The reaction O-H* + Ru(EtCp)(NC4H4) → O-Ru(NC4H4)* + EtCpH (Ru(EtCp)(NC4H4) = (ethylcyclopentadienyl)(pyrrolyl)ruthenium) on hydroxylated (-111) surface of monoclinic ZrO2, with 4.5 bridging OH groups per nm² (1.33 nm² surface unit cell, gas-phase pressure of 10 Pa) was studied in transition-state theory on optB88-vdW//r2SCAN+rVV10 (remark: r2SCAN+rVV10 missed its lab check on sticking probabilities; a higher saddle may lie on the way; an upper limit), where its log10 of the net turnover frequency in s⁻¹ at 150 °C, neglecting competing reactions equals -11.0, its log10 of the net turnover frequency in s⁻¹ at 250 °C, neglecting competing reactions equals -5.4, its log10 of the net turnover frequency in s⁻¹ at 350 °C, neglecting competing reactions equals -3.2 and its log10 of the net turnover frequency in s⁻¹ at 450 °C, neglecting competing reactions equals -2.5. The reaction Ru(tmm)(CO)3 → Ru(tmm)(CO)3* (between the inhibitors; Ru(tmm)(CO)3 = tricarbonyl(trimethylenemethane)ruthenium) at a full inhibitor layer of (dimethylamino)trimethylsilane (bound by SiMe3(NMe2) → SiC5H14N* + ½ H2; 2.0 per nm²) on bare Mo(110) (1.54 nm² cell, gas at 10 Pa) was studied in transition-state theory on r2SCAN+rVV10 (remark: not checked against measurements; from a constrained structure, not a true saddle; its electronic state is in doubt; the inhibitors move aside, over an unknown barrier; the top may be a constrained point on the way into the layer; with estimated vibrations), where its log10 of the net turnover frequency in s⁻¹ at 150 °C, neglecting competing reactions equals -2.8, its log10 of the net turnover frequency in s⁻¹ at 250 °C, neglecting competing reactions equals -2.8 and its log10 of the net turnover frequency in s⁻¹ at 350 °C, neglecting competing reactions equals -2.8. The reaction MoCl5 → MoCl4* + Cl* at a full inhibitor layer of aniline (bound by aniline → C6H6N* + ½ H2; 3.3 per nm²), less one molecule per cell, on pristine Ru(10-10) (0.92 nm² surface unit cell, gas-phase pressure of 10 Pa) was studied in transition-state theory on r2SCAN+rVV10 (remark: not checked against measurements; its electronic state is in doubt; r2SCAN+rVV10's magnetism here may be an artefact; the inhibitors move aside, over an unknown barrier; the product can fall back, so it assumes a further step that takes 1 s; with estimated vibrations), where its log10 of the net turnover frequency in s⁻¹ at 250 °C, neglecting competing reactions equals -3.4, its log10 of the net turnover frequency in s⁻¹ at 400 °C, neglecting competing reactions equals -2.6 and its log10 of the net turnover frequency in s⁻¹ at 550 °C, neglecting competing reactions equals -2.2. The reaction O-H* + Ir(MeCp)(chd) → O-Ir(chd)* + MeCpH (Ir(MeCp)(chd) = (1,3-cyclohexadiene)(methylcyclopentadienyl)iridium) at a full inhibitor layer of (dimethylamino)trimethylsilane (bound by SiMe3(NMe2) + H* → SiC3H9* + C2H7N; 2.8 per nm²), less one molecule per cell, on a-SiO2 with a surface OH coverage of 4.1 per nm² (1.45 nm² surface unit cell, gas-phase pressure of 10 Pa) was studied in transition-state theory on HSE06-D3(BJ)//r2SCAN+rVV10 (remark: not checked against measurements; one patch of a glass that a learned potential made; the slab has a lower form; with estimated vibrations), where its log10 of the net turnover frequency in s⁻¹ at 150 °C, neglecting competing reactions equals -17.5, its log10 of the net turnover frequency in s⁻¹ at 250 °C, neglecting competing reactions equals -14.3 and its log10 of the net turnover frequency in s⁻¹ at 350 °C, neglecting competing reactions equals -12.2. The reaction C6H6N* + H2O → aniline + OH* at a full inhibitor layer of aniline (bound by aniline → C6H6N* + ½ H2; 2.7 per nm²) on pristine W(110) (1.48 nm² surface unit cell, gas-phase pressure of 10 Pa) was studied in transition-state theory on optB88-vdW//r2SCAN+rVV10 (remark: r2SCAN+rVV10 missed its lab check on layers' densities and losses; the loss may only thin the layer), where its log10 of the net turnover frequency in s⁻¹ at 150 °C, neglecting competing reactions equals -9.0, its log10 of the net turnover frequency in s⁻¹ at 250 °C, neglecting competing reactions equals -5.9, its log10 of the net turnover frequency in s⁻¹ at 350 °C, neglecting competing reactions equals -3.8 and its log10 of the net turnover frequency in s⁻¹ at 450 °C, neglecting competing reactions equals -2.3. Within transition-state theory on optB88-vdW//r2SCAN+rVV10, the reaction Hf(MeCp)2Me(OMe) → Hf(MeCp)2(OMe)* + Me* (opening one of the surface's Si-Si bonds; Hf(MeCp)2Me(OMe) = methoxo(methyl)bis(methylcyclopentadienyl)hafnium) on Si(100)-2×1:H, with a single H on every dimer atom (1.18 nm² surface unit cell, gas-phase pressure of 10 Pa) (remark: r2SCAN+rVV10 missed its lab check on sticking probabilities; from a constrained structure, not a true saddle; the product can fall back, so it assumes a further step that takes 1 s; with estimated vibrations) is found to have a log10 of the net turnover frequency in s⁻¹ at 150 °C, neglecting competing reactions of -10.4, a log10 of the net turnover frequency in s⁻¹ at 250 °C, neglecting competing reactions of -9.2, a log10 of the net turnover frequency in s⁻¹ at 350 °C, neglecting competing reactions of -10.0 and a log10 of the net turnover frequency in s⁻¹ at 450 °C, neglecting competing reactions of -10.9. The reaction [C6H6N]* + W(CO)6 → [C6H6N]W(CO)5* + CO at a full inhibitor layer of aniline (bound by aniline → C6H6N* + ½ H2; 4.5 per nm²) on clean TiN(100) (1.78 nm² surface unit cell, gas-phase pressure of 10 Pa) was studied in transition-state theory on optB88-vdW//r2SCAN+rVV10 (remark: not checked against measurements; from a constrained structure, not a true saddle; its electronic state is in doubt; the final products' energy is unknown; with estimated vibrations), where its log10 of the net turnover frequency in s⁻¹ at 150 °C, neglecting competing reactions equals -63.1, its log10 of the net turnover frequency in s⁻¹ at 250 °C, neglecting competing reactions equals -51.4 and its log10 of the net turnover frequency in s⁻¹ at 350 °C, neglecting competing reactions equals -43.5. The reaction Si-H* + MoF6 → Si-F* + MoHF5 on 4H-SiC(0001):H (one Si–H bond per topmost Si) (0.98 nm² surface unit cell, gas-phase pressure of 10 Pa) was studied in transition-state theory on HSE06-D3(BJ)//r2SCAN+rVV10 (remark: r2SCAN+rVV10 missed its lab check on sticking probabilities; an electron probably moves on adsorption; on the hexagonally stacked one of this polytype's two terraces), where its log10 of the net turnover frequency in s⁻¹ at 150 °C, neglecting competing reactions equals -13.0, its log10 of the net turnover frequency in s⁻¹ at 250 °C, neglecting competing reactions equals -10.5, its log10 of the net turnover frequency in s⁻¹ at 350 °C, neglecting competing reactions equals -8.8 and its log10 of the net turnover frequency in s⁻¹ at 450 °C, neglecting competing reactions equals -7.6.